- NaSr2LaSe4 (P2/m): DFT-r2SCAN smallest first-neighbour distance of selenium 2.995 angstrom, d_max from Se to its first coordination shell 3.155 angstrom
- TeSe2 (C2/m, monoclinic): rev-vdW-DF2 smallest first-neighbour distance of selenium 2.411 angstrom, d_max from Se to its first coordination shell 2.411 angstrom
- MoSSe (Cm, monoclinic): r2SCAN+D3(BJ) smallest first-neighbour distance of selenium 2.526 angstrom, d_max from Se to its first coordination shell 2.531 angstrom
- Cu2MgSiSeTe3 (Cm, monoclinic): DFT-HSE06 smallest first-neighbour distance of selenium 2.321 angstrom, d_max from Se to its first coordination shell 2.620 angstrom
- Zn3CdSe2Te2 (Pm, monoclinic): DFT-HSE06 smallest first-neighbour distance of selenium 2.457 angstrom, d_max from Se to its first coordination shell 2.679 angstrom
- ZnCu2SiSSe3 (Cm, monoclinic): DFT-HSE06 smallest first-neighbour distance of selenium 2.292 angstrom, d_max from Se to its first coordination shell 2.501 angstrom